Computed values

formula & symmetry & case & theory & remark & thermopower S with 1e+18 carriers/cm³ at 900 K [μV/K] & thermopower S with 1e+19 carriers/cm³ at 900 K [μV/K] & thermopower S with 1e+20 carriers/cm³ at 900 K [μV/K] & thermopower S with 1e+21 carriers/cm³ at 900 K [μV/K] \\
\hline
stephanite (Ag$_5$SbS$_4$) & - & holes & HSE06 + spin-orbit coupling & - & 724 & 526 & 330 & 142 \\
Rh$_3$YSi$_2$ & P6/mmm & electrons & r2SCAN + spin-orbit coupling & The undoped crystal's own electrons and holes change the coefficient by 10 μV/K or more up to 10²¹ per cm³ at 300 K, up to 10²¹ at 600 K and up to 10²¹ at 900 K, and the second set's often at heavier doping and lower temperature too. Those values hang on the overlap, and on giving electrons and holes the same relaxation time. HSE06 gives these bands no gap & -7 & -7 & -7 & -9 \\
CaSn(PO4)2 & C2/m & electrons & HSE06 + spin-orbit coupling & - & -595 & -398 & -211 & -86 \\
Ca$_4$P$_2$Se & Fd-3m & holes & r2SCAN + spin-orbit coupling & - & 870 & 674 & 475 & 275 \\
SnSr$_2$F$_8$ & C2/m & holes & r2SCAN + spin-orbit coupling & - & 829 & 630 & 432 & 236 \\
Pb2SiO4 & P-1 & electrons & r2SCAN + spin-orbit coupling & - & -711 & -513 & -317 & -133 \\
VSr$_2$N$_3$ & C2/c & electrons & HSE06 + spin-orbit coupling & - & -663 & -465 & -271 & -103 \\
Tb2SnS5 & Pbam & holes & HSE06 & - & 272 & 520 & 332 & 153 \\
BaSrTe2 & R-3m & holes & r2SCAN + spin-orbit coupling & - & 630 & 433 & 243 & 98 \\
K2PtBr4 & P4/mmm & electrons & HSE06 + spin-orbit coupling & - & -648 & -450 & -257 & -88 \\
weberite-type Na$_2$Te$_2$O$_7$ & - & holes & r2SCAN + spin-orbit coupling & The holes are so heavy that they may hop rather than move in bands, which the calculation assumes & 817 & 624 & 426 & 226 \\
SmRbSe$_2$ & R-3m & electrons & r2SCAN + spin-orbit coupling & - & -678 & -480 & -286 & -117 \\